Calculated properties

Pt3Ag2Cu (space group No. 164), -1% [11-20] uniaxial strain
functional: PET-MAD-S 1.6 (machine-learned potential)
strain energy Es: 1.095 meV/atom
applied uniaxial stress (σ > 0 for tension): -2.381 GPa